Calculated properties

At the r²SCAN+D3(BJ)-ATM level, GeHfO<sub>4</sub> in F-43m, cubic shows a lowest optical phonon frequency at Γ (imaginary shown as negative) of -32.37 cm⁻¹, a mean clamped-ion dielectric constant of 2.213, a long-wavelength index of refraction (isotropic average) of 1.488 and a n<sub>e</sub> − n<sub>o</sub> of 0.000. At the AM05 level, alpha-ZnSO<sub>4</sub> (+1.6% uniaxial strain along [010], other dimensions held) shows a calculated min. direct gap of 4.276 eV. At the HSE06@PBE level, cubic perovskite BiAlO<sub>3</sub> (started as R-3m) shows a calculated min. direct gap of 3.042 eV. According to r²SCAN+D3(BJ), Hf<sub>2</sub>ZrS<sub>6</sub> in P-3m1, trigonal has a lowest optical phonon frequency at Γ (imaginary shown as negative) of 20.41 cm⁻¹, a mean clamped-ion dielectric constant of 7.714 and a long-wavelength index of refraction (isotropic average) of 2.777. According to r2SCAN, stannite Cu<sub>2</sub>HgSiTe<sub>4</sub> has an a-axis length of 6.152 Å, a lattice parameter c of 11.85 Å, a calculated density of 6.416 g/cc and an average distance from each atom to its closest neighbor of 2.597 Å. Measurements on it find a = 6.092, c = 11.831 Å (stannite, 300 K) and a density of 6.5416 g/cm³ (tetragonal, calculated from X-ray cell). According to PBEsol, Nb<sub>2</sub>S<sub>5</sub> in Pmmn, orthorhombic has a formation energy from the elements of -0.66 eV/atom. At the PBEsol level, Sn2SiGeO8 in Cmmm (at 4 GPa) shows a hole effective mass (harmonic mean over directions) of 1.332 m_0. According to PET-OMat-S (machine-learned potential), Pt<sub>4</sub>S<sub>4</sub>Se<sub>3</sub>Te in P3m1, trigonal (remark: doubtful: it includes the strain energy of another functional's geometry) has a formation energy from the elements of 0.12 eV/atom. According to PBEsol, Co<sub>3</sub>NiSi<sub>8</sub> in Cmmm, orthorhombic (+1% uniaxial strain along [010]) has a maximum distance from Co to its first-shell neighbors of 2.310 Å and an average Poisson strain of -0.374 %. According to SevenNet-0 (machine-learned potential), MgZn<sub>3</sub>Se<sub>4</sub> in P3m1, trigonal has a mean atomic volume of 24.5 Å3/atom. According to PET-OMAD-S (machine-learned potential), Re<sub>2</sub>MoO<sub>9</sub> in Cmmm, orthorhombic has a VRH shear modulus G of 111.7 GPa and an E<sub>VRH</sub> of 277.9 GPa. According to MACE-MPA-0 (machine-learned potential), La<sub>2</sub>Ru<sub>3</sub>Fe<sub>3</sub>Si<sub>4</sub> in P2/m, monoclinic (-1.5% uniaxial strain along [010], other dimensions held) has a ΔE vs. the undeformed cell of 2.001 meV/atom and a uniaxial stress σ (positive in tension) of -2.617 GPa. According to PBEsol, AgO in P42/mmc (+0.8% biaxial strain in the (001) plane) has a lowest optical phonon frequency at Γ (imaginary shown as negative) of 120.1 cm⁻¹. At the r2SCAN level, GeSi<sub>4</sub>C<sub>5</sub> in R3m, rhombohedral (on the lattice of SnSi4C5) shows a calculated band gap E<sub>g</sub> of 2.28 eV. According to PBE, CdHgSTe in R3m (+3% biaxial strain in the (0001) plane) has a calculated band gap E<sub>g</sub> of 0.00 eV. According to MACE-MPA-0 (machine-learned potential), Ca<sub>3</sub>GeS in Imma, orthorhombic has a mean atomic volume of 28.8 Å3/atom.